Within r2SCAN meta-GGA, Ba4HgAl6O14 [I-42m] is found to have a mean atomic volume of 17.7 Å³/atom.
The (01-18) surface of calcite-type gallium borate [R-3c] was studied in r²SCAN+rVV10, where its surface energy per unit area equals 1.39 J/m2.
YBiAlTe3 [P-3m1] was studied in r²SCAN+D4, where its modulus of rigidity equals 12 GPa and its Young's modulus equals 32 GPa.
Bi17Te2 [R-3m] was studied in r²SCAN+rVV10, where its mass per unit volume equals 9.46 g cm⁻³, its energy above the convex hull of competing phases equals 9 meV atom⁻¹, its E_coh per atom equals 2.58 eV per atom and its total DOS at the Fermi energy equals 0.27 per eV per atom.
LiPo4Te3 [Pbam] was studied in r²SCAN+rVV10, where its mean atomic volume equals 33.4 Å³/atom.
Within r2SCAN meta-GGA, ScInTeSe [R3m] is found to have a mass per unit volume of 5.39 g cm⁻³, an energy above the convex hull of competing phases of 78 meV atom⁻¹ and an E_coh per atom of 3.97 eV per atom.
Within r2SCAN meta-GGA, TiNi8Ga3 [Pmma] is found to have a compression modulus of 196 GPa.
Within HSE06 hybrid DFT, indium monoxide [I4/mmm] (temperature: 300) is found to have a c-axis κl at T = 300 K obtained by solving the BTE at the HSE06 level of 20.24 W/(m·K).
The (0 0 1) surface of RuSbAs [P2_1/c] was studied in r²SCAN+rVV10, where its surface energy per unit area equals 1.48 J/m2.
Within DFT (PBEsol), Sr6Ge3N4 [Ccce] is found to have a ΔEf of -0.62 eV per atom.
Within r2SCAN meta-GGA, K2MgGa3F12 [Pn-3m] is found to have a net magnetization of 0.00 Bohr magnetons per atom.
RuO2H [P2_1] (spin polarisation off) was studied in r2SCAN meta-GGA, where its ΔEf equals -1.00 eV per atom.
Within HSE06 hybrid DFT, NaGaGeO4 [Pnma] is found to have a calculated band gap of 4.64 eV.
Within DFT (PBEsol), Li2LaScCd2Sb4 [P-3m1] is found to have a ΔEf of -0.60 eV per atom.
LiZnInAsP [Pmm2] was studied in HSE06 with spin-orbit coupling where it matters, averaged at 300 K, where its average effective mass of holes with the HSE06 hybrid functional equals 0.30 m_0.
In the lab, TiO2 (anatase, I41/amd) shows a band gap of 3.2 eV (bulk). TiO2 [C2] was studied in r2SCAN meta-GGA, where its calculated band gap equals 3.13 eV.